First-principles data

compound	symmetry	case	functional	remark	result
orthorhombic NiCoAs	Pnma, orthorhombic	neutral missing As atom, periodic cell with 24 atoms	v2-sregTM	-	density of states within about 0.4 eV of the Fermi energy 0.736 states/eV per atom; electron spin polarization in an energy window around E_F -23.69 %; total spin moment m_s of the cell 4.038 μB; maximum atom-resolved spin moment 1.306 μB
monoclinic Bi₅Sb₃S₁₂	Pm, monoclinic	-	MS1	-	computed band gap 1.50 eV
orthorhombic Ni₆CoFeB₄	Amm2, orthorhombic	-	PBEsol	-	density of states within about 0.4 eV of the Fermi energy 0.777 states/eV per atom; electron spin polarization in an energy window around E_F -16.66 %; maximum atom-resolved spin moment 1.660 μB; alloy formation enthalpy from the Fmm2 parent compounds CoNi₃B₂ and FeNi₃B₂ -2.590 meV per atom
tetragonal Ta₄N₅	I4/m, tetragonal	Sb atom occupying a Ta lattice site, 1 in every 16 substituted	HSE06	doubtful: it includes the strain energy of another functional's geometry	energy of substitution 6.88 eV
trigonal Al₂Pt₂LaMg(101̄0) surface	P3̄m1, trigonal	11.4 Å thin film	r2SCAN	-	computed band gap 0.00 eV
tetragonal FeMn₂Si	I4/mmm, tetragonal	neutral missing Fe atom, periodic cell with 32 atoms	r2SCAN	-	density of states within about 0.4 eV of the Fermi energy 0.752 states/eV per atom; electron spin polarization in an energy window around E_F -19.30 %; maximum atom-resolved spin moment 3.404 μB
B5P2AsSb2	R3m	-	MACE-MPA-0 (machine-learned potential)	-	formation energy 0.14 eV atom⁻¹
monoclinic CoMnTi₄	P2/m, monoclinic	-	r2SCAN	-	computed band gap 0.00 eV
MoNiCuAl	P4mm	Ag substituting for Cu, 25% Ag	PBEsol	-	lattice constant a 2.724 Å; c 6.989 Å; mean distance between the dopant and its 12 nearest neighbours 2.724 Å; relative change in volume per atom 3.103 %
RhNi2Zn3	P4/mmm	(101) surface, 11.0 Å film	HSE06	-	computed band gap 0.00 eV
MgLa2Rh3Ge4	P-4m2	K substituting for La, 1 in 8	LAK	doubtful: it includes the strain energy of another functional's geometry	energy of substitution 2.86 eV
Au₃Zr₂Mg	-	(101) surface slab, ~12 Å slab cut parallel to the {301} planes of the tetragonal parent structure	optPBE-vdW	-	computed band gap 0.00 eV
monoclinic BiSb₃Te₆(010) surface	P2₁/m, monoclinic	8.5 Å thin film	r2SCAN	doubtful: it includes the strain energy of another functional's geometry	E_surf 0.20 J/m2
tetragonal MnMoSc₂(110) surface	P4mm, tetragonal	6.4 Å thin film	PBEsol	-	work function φ 3.61 eV
tetragonal PdIrLaAs₂	P4/nmm, tetragonal	-	optB88-vdW	-	density of states within about 0.4 eV of the Fermi energy 0.460 states/eV per atom
orthorhombic AuZn₃Pt₈Ni₈Sc₄	Fmm2, orthorhombic	-	r2SCAN	-	formation energy -0.63 eV atom⁻¹